With HSE06, we obtain for Hg_Zn in tetragonal PtCu6Zn in P4/mmm (1 in every 4 substituted) a density of states within about 0.4 eV of the Fermi level of 0.226 states/eV per atom.
Calculations on the (100) surface of ZrCuSi2 in P4/nmm (3.7 Å film) with r2SCAN yield a work function of 4.6 eV.
With HSEsol, we obtain for Mg_In (next to 1 Al, 5 In and 8 Pd) in tetragonal Pd4In3Al in P4/mmm (1 in every 12 substituted) a density of states within about 0.4 eV of the Fermi level of 0.236 states/eV per atom.
With r2SCAN, we obtain for orthorhombic Mg4Zn4S3O2SeTe2 in Pmm2 (remark: doubtful: the cell and its end members may not have kept one structure) an energy of mixing from Zn8S3O2SeTe2 and Mg8S3O2SeTe2 in the Pmm2 structure of 10.07 meV/atom.
Calculations on the (001) facet of tetragonal CoCu8 in I4/mmm (5.3 Å thick film) with HSE12s (remark: doubtful: it includes the strain energy of another functional's geometry) yield a surface energy of 1.3 J/m2.
Calculations on the (010) surface of V2Ti2O7 in C2/m (12.8 Å film) with r2SCAN+D3(BJ)-ATM yield a net magnetic moment of 0.4 μB/atom.
With PET-OMat-S (machine-learned potential), we obtain for the (11-20) facet of trigonal MgYCuP2 in P3m1 (16.0 Å thick film) a surface energy of 1.0 J/m2.
Calculations on a thin film exposing the (010) face of MoPt2Si2Ge (thickness t ≈ 9 Å (ordered-cell indices), Sn substitution at the outermost Si sites) with r2SCAN yield a density of states within about 0.2 eV of the Fermi level of 0.767 states/eV per atom.